1. Mo_6 on O-terminated TiN(111), O filling every site of the next N layer, lowest form found, unreacted with the surface: RPBE (remark: the same calculation in r2SCAN+rVV10 missed its lab check; an idealized termination) cluster binding energy per atom vs. separated adatoms on the surface (positive = bound) 0.95 eV, binding energy of one atom to the rest of the adsorbed cluster, relative to an isolated adatom (positive if bound) 1.47 eV, formation energy per atom with respect to bulk metal 2.19 eV, per-atom atomization energy of the supported cluster, to free atoms and the bare surface 3.46 eV, splitting energy into 4-atom + 2-atom adsorbed clusters 2.71 eV, splitting energy into 3-atom + 3-atom adsorbed clusters 2.61 eV
2. 3-atom palladium cluster supported on hydroxylated α-Al₂O₃(0001) bearing 15.3 bridging OH per square nanometre, lowest form found, unreacted with the surface: rev-vdW-DF2 (remark: the same calculation in r2SCAN+rVV10 missed its lab check) cluster binding energy per atom vs. separated adatoms on the surface (positive = bound) 0.59 eV, binding energy of one atom to the rest of the adsorbed cluster, relative to an isolated adatom (positive if bound) 1.62 eV, formation energy per atom with respect to bulk metal 2.22 eV, per-atom atomization energy of the supported cluster, to free atoms and the bare surface 1.81 eV
3. W5/Ti(0001), lowest form found, unreacted with the surface: DFT-PBEsol (remark: the same calculation in r2SCAN+rVV10 missed its lab check; includes a change of the slab's own moment; the program warned about an electronic state; the slab's magnetism may be an artefact) cluster binding energy per atom vs. separated adatoms on the surface (positive = bound) 0.94 eV, binding energy of one atom to the rest of the adsorbed cluster, relative to an isolated adatom (positive if bound) 1.11 eV
4. Ti_6 on clean tetragonal W₂N(001) (β-Mo₂N structure), lowest form found, unreacted with the surface: DFT-PBEsol (remark: the same calculation in r2SCAN+rVV10 missed its lab check; a larger cell may hold a lower, longer shape; rests on an intact structure that is metastable against reacting with the surface; the surface is metastable, as it has a lower form) cluster binding energy per atom vs. separated adatoms on the surface (positive = bound) 0.52 eV, binding energy of one atom to the rest of the adsorbed cluster, relative to an isolated adatom (positive if bound) 0.76 eV, formation energy per atom with respect to bulk metal -0.19 eV, per-atom atomization energy of the supported cluster, to free atoms and the bare surface 6.01 eV, splitting energy into 4-atom + 2-atom adsorbed clusters 0.81 eV, splitting energy into 3-atom + 3-atom adsorbed clusters 1.47 eV
5. clean m-HfO₂(-111) surface with an adsorbed Pt_5 cluster, lowest form found, unreacted with the surface: DFT-PBEsol (remark: the same calculation in r2SCAN+rVV10 missed its lab check; rests on an intact structure that is metastable against reacting with the surface) cluster binding energy per atom vs. separated adatoms on the surface (positive = bound) 1.34 eV, binding energy of one atom to the rest of the adsorbed cluster, relative to an isolated adatom (positive if bound) 1.45 eV
6. Pt6/W(110), lowest form found, unreacted with the surface: r²SCAN+rVV10 (remark: this method missed its lab check) cluster binding energy per atom vs. separated adatoms on the surface (positive = bound) 0.19 eV, binding energy of one atom to the rest of the adsorbed cluster, relative to an isolated adatom (positive if bound) 0.27 eV, formation energy per atom with respect to bulk metal -0.96 eV, per-atom atomization energy of the supported cluster, to free atoms and the bare surface 7.07 eV, splitting energy into 4-atom + 2-atom adsorbed clusters 0.51 eV, splitting energy into 3-atom + 3-atom adsorbed clusters 0.51 eV
7. Cu_5/4H-SiC(0001) with each topmost Si atom capped by one H, lowest form found, unreacted with the surface: r²SCAN+rVV10 (remark: this method missed its lab check; rests on an intact structure that is metastable against reacting with the surface) cluster binding energy per atom vs. separated adatoms on the surface (positive = bound) 1.45 eV, binding energy of one atom to the rest of the adsorbed cluster, relative to an isolated adatom (positive if bound) 1.94 eV, formation energy per atom with respect to bulk metal 1.94 eV, per-atom atomization energy of the supported cluster, to free atoms and the bare surface 2.19 eV, splitting energy into 3-atom + 2-atom adsorbed clusters 1.99 eV
8. 4-atom Mn cluster on single-layer hexagonal BN, lowest form found, unreacted with the surface: DFT-PBEsol (remark: the same calculation in r2SCAN+rVV10 missed its lab check; the flat form may be barely stable, or a saddle; its magnetic state differs between methods) cluster binding energy per atom vs. separated adatoms on the surface (positive = bound) 1.38 eV, binding energy of one atom to the rest of the adsorbed cluster, relative to an isolated adatom (positive if bound) 2.40 eV, per-atom atomization energy of the supported cluster, to free atoms and the bare surface 1.46 eV, splitting energy into 2-atom + 2-atom adsorbed clusters 2.47 eV
9. a 6-atom Rh cluster on α-cristobalite SiO2(101) with 4.9 F per nm², lowest form found, unreacted with the surface: rev-vdW-DF2 (remark: the same calculation in r2SCAN+rVV10 missed its lab check; an atom lies within the surface) cluster binding energy per atom vs. separated adatoms on the surface (positive = bound) 2.41 eV
10. Au_3 cluster on the clean ZrN(100) surface, lowest form found, unreacted with the surface: DFT-PBEsol (remark: the same calculation in r2SCAN+rVV10 missed its lab check) cluster binding energy per atom vs. separated adatoms on the surface (positive = bound) 0.05 eV, formation energy per atom with respect to bulk metal 0.46 eV, per-atom atomization energy of the supported cluster, to free atoms and the bare surface 3.28 eV
11. 5-atom indium nucleus on the surface of monolayer WSe₂, lowest form found, unreacted with the surface: rev-vdW-DF2 (remark: the same calculation in r2SCAN+rVV10 missed its lab check; a larger cell may hold a lower, longer shape) cluster binding energy per atom vs. separated adatoms on the surface (positive = bound) 0.69 eV, binding energy of one atom to the rest of the adsorbed cluster, relative to an isolated adatom (positive if bound) 0.72 eV, per-atom atomization energy of the supported cluster, to free atoms and the bare surface 1.63 eV, splitting energy into 3-atom + 2-atom adsorbed clusters 1.64 eV
12. Co cluster with 4 atoms on θ-TaN(0001), the next N sites being fully occupied by NH, lowest form found, unreacted with the surface: RPBE (remark: the same calculation in r2SCAN+rVV10 missed its lab check; an idealized termination) cluster binding energy per atom vs. separated adatoms on the surface (positive = bound) 0.45 eV, binding energy of one atom to the rest of the adsorbed cluster, relative to an isolated adatom (positive if bound) -0.19 eV, formation energy per atom with respect to bulk metal 1.91 eV, per-atom atomization energy of the supported cluster, to free atoms and the bare surface 2.44 eV
13. Ta ad-cluster of 2 atoms on Si(111) with full H termination, one H to each top Si atom, lowest form found, including any reaction with the surface: rev-vdW-DF2 (remark: the same calculation in r2SCAN+rVV10 missed its lab check; it reacts with the surface, and a lower structure may well be missing) cluster binding energy per atom vs. separated adatoms on the surface (positive = bound) 0.82 eV, formation energy per atom with respect to bulk metal 2.71 eV, per-atom atomization energy of the supported cluster, to free atoms and the bare surface 5.54 eV
14. Ti3/Ru(0001), lowest form found, unreacted with the surface: RPBE (remark: the same calculation in r2SCAN+rVV10 missed its lab check) cluster binding energy per atom vs. separated adatoms on the surface (positive = bound) -0.03 eV, binding energy of one atom to the rest of the adsorbed cluster, relative to an isolated adatom (positive if bound) 0.02 eV, formation energy per atom with respect to bulk metal -0.77 eV, per-atom atomization energy of the supported cluster, to free atoms and the bare surface 5.58 eV
15. In_2 cluster on the clean GaN(10-10) surface, lowest form found, unreacted with the surface: r²SCAN+rVV10 (remark: this method missed its lab check) cluster binding energy per atom vs. separated adatoms on the surface (positive = bound) 0.08 eV, binding energy of one atom to the rest of the adsorbed cluster, relative to an isolated adatom (positive if bound) 0.16 eV, per-atom atomization energy of the supported cluster, to free atoms and the bare surface 2.40 eV
16. 3-atom rhodium cluster on the bare (110) surface of rutile TiO₂, lowest form found, unreacted with the surface: rev-vdW-DF2 (remark: the same calculation in r2SCAN+rVV10 missed its lab check; depends on the slab's thickness) cluster binding energy per atom vs. separated adatoms on the surface (positive = bound) 0.84 eV, binding energy of one atom to the rest of the adsorbed cluster, relative to an isolated adatom (positive if bound) 1.11 eV, formation energy per atom with respect to bulk metal 2.43 eV, per-atom atomization energy of the supported cluster, to free atoms and the bare surface 3.68 eV